Calculated properties

With DFT (r2SCAN), we obtain for Mn2Co3Zn (space group Cmmm) a mean Bader basin volume (Mn) of 11.0 Å³, a mean Bader basin volume (Co) of 12.6 Å³ and a mean Bader basin volume (Zn) of 11.7 Å³.
With DFT (r2SCAN), we obtain for Y2VPt9 (space group P4/mmm) a mean Bader basin volume (Y) of 12.1 Å³, a mean Bader basin volume (V) of 9.2 Å³ and a mean Bader basin volume (Pt) of 18.1 Å³.
Calculations on Ti2FeRu2Rh3B2 (space group Pbam) with DFT (r2SCAN) yield a mean Bader basin volume (Ti) of 9.5 Å³, a mean Bader basin volume (Fe) of 10.4 Å³, a mean Bader basin volume (Ru) of 16.5 Å³, a mean Bader basin volume (Rh) of 16.0 Å³ and a mean Bader basin volume (B) of 7.1 Å³.
With DFT (r2SCAN), we obtain for Pt2CuAu8 (space group C2/m) a mean Bader basin volume (Pt) of 16.9 Å³, a mean Bader basin volume (Cu) of 11.4 Å³ and a mean Bader basin volume (Au) of 17.1 Å³.
With r²SCAN+rVV10, we obtain for InZrTe2 (space group P-3m1) a mean Bader basin volume (In) of 29.6 Å³, a mean Bader basin volume (Zr) of 15.6 Å³ and a mean Bader basin volume (Te) of 36.5 Å³.
Calculations on Ca8Pt2Bi (space group C2/m) with DFT (r2SCAN) yield a mean Bader basin volume (Ca) of 19.0 Å³, a mean Bader basin volume (Pt) of 61.6 Å³ and a mean Bader basin volume (Bi) of 67.3 Å³.
With DFT (r2SCAN), we obtain for CuAu2PS4 (space group P1) a mean Bader basin volume (Cu) of 13.2 Å³, a mean Bader basin volume (Au) of 23.5 Å³, a mean Bader basin volume (P) of 11.2 Å³ and a mean Bader basin volume (S) of 23.0 Å³.
Calculations on BaFeN3 (space group C2/m) with DFT (r2SCAN) yield a mean Bader basin volume (Ba) of 27.4 Å³, a mean Bader basin volume (Fe) of 16.3 Å³ and a mean Bader basin volume (N) of 16.6 Å³.
With DFT (r2SCAN), we obtain for ZrWAl (space group Imma) a mean Bader basin volume (Zr) of 15.4 Å³, a mean Bader basin volume (W) of 27.8 Å³ and a mean Bader basin volume (Al) of 10.6 Å³.
Calculations on SrSiF6 (strontium fluorosilicate) (space group R-3) with DFT (r2SCAN) yield a mean Bader basin volume (Si) of 2.3 Å³, a mean Bader basin volume (Sr) of 17.7 Å³ and a mean Bader basin volume (F) of 14.9 Å³.
With DFT (r2SCAN), we obtain for FrV2S4 (space group Pnnm) a mean Bader basin volume (Fr) of 38.9 Å³, a mean Bader basin volume (V) of 9.4 Å³ and a mean Bader basin volume (S) of 25.2 Å³.
With DFT (r2SCAN), we obtain for EuScGe (space group I4/mmm) a mean Bader basin volume (Eu) of 23.4 Å³, a mean Bader basin volume (Sc) of 16.4 Å³ and a mean Bader basin volume (Ge) of 37.1 Å³.
Calculations on La8Sb4Te3 (space group C2/m) with r²SCAN+rVV10 yield a mean Bader basin volume (La) of 28.7 Å³, a mean Bader basin volume (Sb) of 44.8 Å³ and a mean Bader basin volume (Te) of 43.4 Å³.
Calculations on La2Pd3Ga (space group Fmmm) with DFT (r2SCAN) yield a mean Bader basin volume (La) of 22.1 Å³, a mean Bader basin volume (Pd) of 24.4 Å³ and a mean Bader basin volume (Ga) of 18.9 Å³.
Calculations on LaInWO6 (space group P-31c) with DFT (r2SCAN) yield a mean Bader basin volume (La) of 19.5 Å³, a mean Bader basin volume (In) of 11.6 Å³, a mean Bader basin volume (W) of 8.6 Å³ and a mean Bader basin volume (O) of 14.8 Å³.
With r²SCAN+rVV10, we obtain for C3H4Cl2N4O4 (space group Cc) a mean Bader basin volume (C) of 6.8 Å³, a mean Bader basin volume (H) of 5.3 Å³, a mean Bader basin volume (O) of 15.4 Å³, a mean Bader basin volume (N) of 9.6 Å³ and a mean Bader basin volume (Cl) of 27.1 Å³.
Calculations on Y2MnIr3Si4 (space group P-4m2) with DFT (r2SCAN) yield a mean Bader basin volume (Y) of 14.5 Å³, a mean Bader basin volume (Mn) of 12.7 Å³, a mean Bader basin volume (Ir) of 25.2 Å³ and a mean Bader basin volume (Si) of 12.4 Å³.
With DFT (r2SCAN), we obtain for La3Ag4Si2 (space group C2/m) a mean Bader basin volume (La) of 23.0 Å³, a mean Bader basin volume (Ag) of 24.4 Å³ and a mean Bader basin volume (Si) of 25.5 Å³.
With r²SCAN+rVV10, we obtain for GeIrTe4 (space group C2/m) a mean Bader basin volume (Ge) of 17.8 Å³, a mean Bader basin volume (Ir) of 20.3 Å³ and a mean Bader basin volume (Te) of 29.2 Å³.
Calculations on ScPd2In2 (space group P-3m1) with DFT (r2SCAN) yield a mean Bader basin volume (Sc) of 11.5 Å³, a mean Bader basin volume (Pd) of 22.3 Å³ and a mean Bader basin volume (In) of 21.7 Å³.
With DFT (r2SCAN), we obtain for La6CuSn2 (space group P-62m) a mean Bader basin volume (La) of 28.7 Å³, a mean Bader basin volume (Cu) of 29.0 Å³ and a mean Bader basin volume (Sn) of 42.0 Å³.
Calculations on Cu2O3 (dicopper trioxide) (space group Ia-3) with DFT (r2SCAN) yield a mean Bader basin volume (Cu) of 8.2 Å³ and a mean Bader basin volume (O) of 10.8 Å³.
With r²SCAN+rVV10, we obtain for C19H16BrNO (space group P21) a mean Bader basin volume (C) of 10.5 Å³, a mean Bader basin volume (H) of 6.2 Å³, a mean Bader basin volume (O) of 18.1 Å³, a mean Bader basin volume (N) of 13.7 Å³ and a mean Bader basin volume (Br) of 33.8 Å³.
Calculations on Rb2EuF6 (space group P-3m1) with DFT (r2SCAN) yield a mean Bader basin volume (Rb) of 25.1 Å³, a mean Bader basin volume (Eu) of 13.8 Å³ and a mean Bader basin volume (F) of 16.2 Å³.
With r²SCAN+rVV10, we obtain for Ag4Br2Cl5 (space group P-1) a mean Bader basin volume (Ag) of 18.8 Å³, a mean Bader basin volume (Br) of 30.4 Å³ and a mean Bader basin volume (Cl) of 27.4 Å³.
Calculations on ZrTaMoIr (space group F-43m) with DFT (r2SCAN) yield a mean Bader basin volume (Zr) of 12.3 Å³, a mean Bader basin volume (Ta) of 14.7 Å³, a mean Bader basin volume (Mo) of 18.1 Å³ and a mean Bader basin volume (Ir) of 22.9 Å³.
With DFT (r2SCAN), we obtain for Ca3Rh2In2 (space group Pbcm) a mean Bader basin volume (Ca) of 15.3 Å³, a mean Bader basin volume (Rh) of 30.6 Å³ and a mean Bader basin volume (In) of 31.9 Å³.
Calculations on Sc2AgSn4 (space group I4/mmm) with DFT (r2SCAN) yield a mean Bader basin volume (Sc) of 12.9 Å³, a mean Bader basin volume (Ag) of 21.0 Å³ and a mean Bader basin volume (Sn) of 30.2 Å³.
With r²SCAN+rVV10, we obtain for BaTbAgS3 (space group C2/m) a mean Bader basin volume (Ag) of 21.1 Å³, a mean Bader basin volume (Ba) of 25.6 Å³, a mean Bader basin volume (Tb) of 16.1 Å³ and a mean Bader basin volume (S) of 28.0 Å³.
With r²SCAN+U+rVV10, we obtain for CoBr2 (space group P-3m1) a mean Bader basin volume (Co) of 11.4 Å³ and a mean Bader basin volume (Br) of 31.3 Å³.
Calculations on Ba2InZrTe5 (space group Cmc21) with r²SCAN+rVV10 yield a mean Bader basin volume (Ba) of 28.4 Å³, a mean Bader basin volume (In) of 23.1 Å³, a mean Bader basin volume (Zr) of 17.7 Å³ and a mean Bader basin volume (Te) of 43.7 Å³.
Calculations on C20H15ClN2O (space group P-1) with r²SCAN+rVV10 yield a mean Bader basin volume (C) of 10.3 Å³, a mean Bader basin volume (H) of 5.7 Å³, a mean Bader basin volume (O) of 17.5 Å³, a mean Bader basin volume (N) of 12.9 Å³ and a mean Bader basin volume (Cl) of 35.9 Å³.